Computed values

Within RPBE, the (001) ZrGeSb surface [P4/nmm] is found to have a ΔE_H (RPBE) of 0.05 eV.
Within RPBE, the (01-11) surface of α-Ta2C [P-3m1] (slab: large) is found to have a ΔE_H (RPBE) of -1.238 eV.
Within RPBE, a (121) slab of Pd-Pt compound PdPt4 [I4/m] (slab: large) is found to have a ΔE_H (RPBE) of -0.43 eV, a ΔE_S (RPBE) of -1.594 eV and a DFT-RPBE ΔΔE_ads(H − S) of 1.16 eV.
Within RPBE, the (10-10) CaCu5-type LaNi5 surface (slab: large) is found to have a ΔE_H (RPBE) of -0.71 eV, a ΔE_S (RPBE) of -2.62 eV and a DFT-RPBE ΔΔE_ads(H − S) of 1.91 eV.
A (121) slab of Cu-Ag compound Cu4Ag [I4/m] was studied in RPBE (remark: relaxed again to a volume 8% larger than its try's), where its ΔE_H (RPBE) equals -0.09 eV, its RPBE adsorption energy of OH equals 0.22 eV and its energy of adsorption of H minus that of OH using the Hammer–Hansen–Nørskov revised PBE (RPBE) functional equals -0.31 eV.
the (131) monoclinic Nb6C5 surface [C2/m] was studied in RPBE, where its ΔE_H (RPBE) equals -0.464 eV.
the Mg-Ga-Sn compound Mg5GaSn [P4/mmm] was studied in RPBE, where its ΔE_H (RPBE) equals -0.10 eV.
Within RPBE, the (10-10) surface of YNi3Sn2 [P-62m] is found to have a ΔE_H (RPBE) of -0.45 eV, a ΔE_S (RPBE) of -1.87 eV and a DFT-RPBE ΔΔE_ads(H − S) of 1.42 eV.